First-principles data

We ran r²SCAN on CsICl6 (space group R-3) (biaxial ε∥ = -4.5%, (0001) plane) and found that its median energy of optical transitions is 4.928 eV and its average in-plane stress (tensile positive) is -1.596 GPa.

When KNa2PO4 (space group I-42m) is calculated with PBEsol (remark: doubtful), the orientationally averaged effective hole mass (harmonic average) is 4.291 m_e.

We ran r²SCAN on CuTiB (space group P-3m1) (biaxial ε∥ = -1.5%, (0001) plane) (remark: doubtful: the average over energy may be far from the value at the Fermi level itself, and can even change the other way) and found that its average DOS within approximately ±0.2 eV of the Fermi level is 0.486 states/eV per atom.

When WTl2Br6 (space group Fm-3m) is calculated with PBEsol, the bulk elastic modulus is 21 GPa.

When PbCoFe (space group P6_3/mmc) is calculated with PBEsol, the formation energy is 0.47 eV per atom.

We ran PBEsol on PaAsTe (space group P4/nmm) and found that its crystallographic density Dx is 9.859 g cm⁻³, its mean nearest-neighbour (NN) spacing is 2.986 Å, its length of lattice vector a is 4.165 Å, its c-axis lattice parameter is 8.418 Å and its avg. NN distance at the Pa site (9 neighbors) is 3.051 Å.

When PbAg4 (space group C2/m) is calculated with PBEsol (remark: without LO-TO splitting), the highest phonon wavenumber at q = 0 (without LO–TO splitting) is 159 cm-1.

We ran TPSSh on HgCdBe6Te8 (space group F-43m) and found that its calculated Eg (direct) is 1.764 eV and its median energy of optical transitions is 5.529 eV.